Q: What does r2SCAN give for LiPdH2 (P4/mmm)?
A: The total magnetic moment per atom is 0.0 μ_B/atom.

Q: What does r2SCAN give for aluminum titanate (Pnma)?
A: The total magnetic moment per atom is 0.0 μ_B/atom.

Task: estimate the r2SCAN result for C2NZr3 (P-3m1).
Answer: total magnetic moment per atom 0.0 μ_B/atom

Task: estimate the optB86b-vdW result for indium monofluoride (R3m).
Answer: total magnetic moment per atom 0.0 μ_B/atom

Q: What does r2SCAN give for Sr3LaSi8 (P-4m2)?
A: The total magnetic moment per atom is 0.0 μ_B/atom.

Task: estimate the optB86b-vdW result for Ba4ZnGaN4 (P-1).
Answer: total magnetic moment per atom 0.0 μ_B/atom

Task: estimate the r2SCAN result for AlP3Si (Pnma).
Answer: total magnetic moment per atom 0.0 μ_B/atom